DFT results

| Crystal | Symmetry | Case | Method | Result |
|---|---|---|---|---|
| chromium(II,III) fluoride (Cr2F5) | C2/c, no. 15 | - | PBE | magnetic moment per atom 0.00 μ_B/atom |
| LaRhSi3 | I4mm, no. 107 | - | r2SCAN | E_f -0.86 eV per atom |
| magnesium metaborate (MgB2O4) | I-4, no. 82 | - | HSE06 | magnetic moment per atom 0.00 μ_B/atom |
| V3In2Se2 | R-3m | - | a learned potential, on a structure that the potential relaxed and DFT didn't | equilibrium volume V0 from ML force field relaxation only (no DFT relaxation) 19.00 Å³/atom; energy of formation ΔEf from a machine-learned interatomic potential at the geometry optimized with that potential rather than DFT -0.331 eV per atom; machine-learned force field energy above the hull of competing phases (MLFF-optimised geometry, not optimised by DFT) 165 meV/atom |
| Ba2HfZrO6 | Fm-3m, no. 225 | - | PBE | atomic volume 15.0 Å³/atom |
| potassium lanthanum fluoride (KLaF4) | P3, no. 143 | without spin polarization | PBE | density ρ 4.37 g/cc; cohesion energy 5.33 eV per atom |
| Sr2YPO6 | Fm-3m, no. 225 | - | r2SCAN | magnetic moment per atom 0.00 μ_B/atom |
| Na4(N3)I3 | R-3m, no. 166 | - | PBE | theoretical Eg (direct) 3.47 eV |
| K3CoO3Br | P63/m, no. 176 | - | r²SCAN+U | atomic volume 21.3 Å³/atom |
| perovskite strontium hafnium sulfide | Pnma, no. 62 | - | r²SCAN+rVV10 | E_f -2.11 eV per atom |
| Co2Al3V5O20 | Cmcm, no. 63 | - | r2SCAN | atomic volume 10.7 Å³/atom |
| Ba2PtH6 | I4/mmm, no. 139 | - | HSE06 | theoretical Eg (direct) 2.10 eV |
| ScCo3C | Pm-3m, no. 221 | - | r²SCAN, harmonic | lowest zone-centre optical mode frequency calculated with r2SCAN (negative if imaginary) 161 cm^-1; highest q = 0 phonon frequency from the analytic part of the r2SCAN dynamical matrix 614 cm^-1; lowest cell-doubling phonon frequency (r2SCAN, negative if imaginary) 115 cm^-1; frequency of the leading phonon instability in r²SCAN (negative, 0 if no mode is unstable) 0 cm^-1; maximum phonon wavenumber at the r2SCAN level 683 cm^-1; average phonon frequency ⟨ω⟩ calculated with r2SCAN 280 cm^-1 |
| MnZrV2O8 | P2 | - | r²SCAN+U | magnetic moment per atom 0.42 μ_B/atom |
| In3TaS4 | I-43m, no. 217 | - | r2SCAN | magnetic moment per atom 0.00 μ_B/atom |
| HoMg3Cu2Ag2 | Pn-3m, no. 224 | - | the learned potential PET-OMat, at its own relaxed structure and not DFT's | volume from machine-learning force field relaxation without DFT refinement 18.95 Å³/atom; formation energy E_f from a purely MLIP-based relaxation -0.093 eV per atom; energy above hull after MLIP-only relaxation 148 meV/atom |